DFT results

Within rev-vdW-DF2, the band of the O-H stretch of hydrogen-bonded OH bonded to Si (the higher in wavenumber of 2 such; one mode per cell) at the reacting site after the step Ge-O-H* + HfCl4 → Ge-O-HfCl3* + HCl (earlier: GeCl4 binds at O-H and loses Cl as HCl, then H2O replaces the grafted group's Cl with OH, releasing HCl (three times)) on SiO2(101) (α-cristobalite, 4.9 single silanols/nm²) (1.6 nm² cell) (remark: such values missed their lab check in r2SCAN+rVV10; the product may have lower forms) is found to have a harm. freq. of 3361 cm^-1.